Computed values

Within rev-vdW-DF2 on r2SCAN+rVV10 geometries, one H2 molecule in amorphous Si44N62H26 (a model of SiN:H at 20 at.% H concentration) (at the critical doorway of a single cell, a ring made of 6 Si and 6 N, centred 1.72 Å from the nearest atom in the unperturbed glass structure, closest approach (H–H) of 1.76 Å) (remark: not checked against measurements; the glass is a bond-switching model) is found to have a permeation energy barrier ΔE_perm (top of the easiest pathway through the glass, with the free gas as zero) of 1.47 eV and a migration energy E_m (deepest site to the peak of the lowest-barrier path across the glass) of 1.47 eV.
Within rev-vdW-DF2 on r2SCAN+rVV10 geometries, one CH4 molecule in PSG with a 1:8 P:Si atomic ratio (modeled as Si32P4O74) (bottleneck of one cell, ring = 9 Si + 1 P + 10 O, d(bottleneck center–nearest atom) = 2.12 Å in the unperturbed host, guest–host d_min = 2.07 Å for H···O) (remark: not checked against measurements; the glass is a bond-switching model) is found to have a permeation energy barrier ΔE_perm (top of the easiest pathway through the glass, with the free gas as zero) of 1.42 eV and a migration energy E_m (deepest site to the peak of the lowest-barrier path across the glass) of 1.76 eV.